Calculated properties

Compound & Symmetry & System & Theory & Remark & Result \\
\hline
GeNi3Pd2RuSi2 & Amm2 & - & PBEsol & - & volume 12.5 Å³/atom \\
Al9CoNi5 & R3 & - & PET-OMat-S (machine-learned potential) & - & formation energy -0.59 eV/atom \\
FFeO3Se & P2_1/c & N_O (site 1 of 3), 1 in 24 & r2SCAN & not the ground state & lattice constant a 5.013 Å; lattice constant b 5.137 Å; lattice constant c 12.37 Å; mean distance from the doped site to its 2 nearest neighbours 1.778 Å; change in volume per atom -0.621 % \\
S4SeTeZn6 & Cm & - & DD-RSH-CAM & - & calculated widest gap near the Fermi level 2.462 eV; calculated gap between filled and empty levels 2.462 eV \\
CoMoNi2 & Cmcm & - & MACE-MPA-0 (machine-learned potential) & - & formation energy -0.06 eV/atom \\
Cr4Rh4Ni5 & I4/m & - & PBEsol & - & volume 11.7 Å³/atom \\
LaRh4Sn6 & I-42m & In_Sn (site 1 of 2), 1 in 18 & PBEsol & - & substitution energy -0.10 eV \\
InPtRh2 & I4/mmm & (100)-oriented surface, 6.0 Å film & HSE06 & - & calculated band gap 0.00 eV \\
AlIn5Sb6 & P3m1 & - & r2SCAN & - & calculated widest gap near the Fermi level 0.269 eV; calculated gap between filled and empty levels 0.269 eV \\
EuFeO3 & Pnma & - & HISS & not the ground state & largest spin moment on one atom 5.969 μB \\
InCrS3 & Cmc21 & sheet, 2 layers & HSE12s & - & electron affinity 4.74 eV \\
I5In4Tl & R-3m & - & r2SCANh & - & calculated widest gap near the Fermi level 2.018 eV; calculated gap between filled and empty levels 2.018 eV \\
AuPt4Zn3 & Fmm2 & - & LDA & - & density of states within about 0.4 eV of the Fermi level 0.407 states/eV per atom \\
Au4Ba2MgSi3 & P-4m2 & As_Si (4-fold site), 1 in 12 & PBEsol & - & substitution energy -0.44 eV \\
BRh3Sn & P4/mbm & (100)-oriented surface, 11.4 Å film & r2SCAN & - & density of states within about 0.2 eV of the Fermi level 0.408 states/eV per atom \\
Zr2MnCu & P4/mmm & (110) surface, 9.0 Å film & PBEsol & - & surface energy 1.89 J/m2 \\
B4FeTa & P6/mmm & - & HSE06 & - & density of states within about 0.4 eV of the Fermi level 0.219 states/eV per atom \\
C5Ti3Zr2 & R-3m & neutral V_C (site 2 of 3), 40-atom cell, from the pure elements & r2SCAN & - & formation energy 1.22 eV \\
Mn8Nb2TiZr & P3m1 & - & r2SCAN & doubtful: the cells may be in different spin or electronic states, so their differences needn't come from the stated change & bulk modulus 242 GPa \\
CdMg3O8Zn4 & P3m1 & neutral V_O (site 6 of 8), 48-atom cell & r2SCAN+D3(BJ) & - & calculated widest gap near the Fermi level 1.496 eV; calculated gap between filled and empty levels 1.496 eV \\
Ge3SSe3Sn & Amm2 & - & PET-OMat-S (machine-learned potential) & - & volume 23.9 Å³/atom \\
Ba3Cu2O5 & Immm & (010)-oriented surface, 8.1 Å film & MACE-MPA-0 (machine-learned potential) & - & surface energy 0.54 J/m2 \\
N8Sc7Y & Fm-3m & neutral V_Sc (site 1 of 2), 32-atom cell & BEEF-vdW & - & calculated gap between filled and empty levels 0.000 eV \\
InNaP & P-1 & - & HSE06 & - & calculated band gap 0.99 eV \\